compound	symmetry	case	functional	result
Mg2AlSiSe4	P-3m1	-	HSE06	volume 23.3 Å³/atom
potassium tungsten oxide (KWO3)	P6_3/mmc	(11-20) surface	r²SCAN	surface energy 0.76 J/m2
strontium orthosilicate	Pnma	-	r2SCAN+U, at the ground state's structure	estimated depth of Ce³⁺'s 5d level below the conduction band 1.06 eV
Nb6PdAu intermetallic	Pm-3	-	r²SCAN	energy of formation -0.14 eV/atom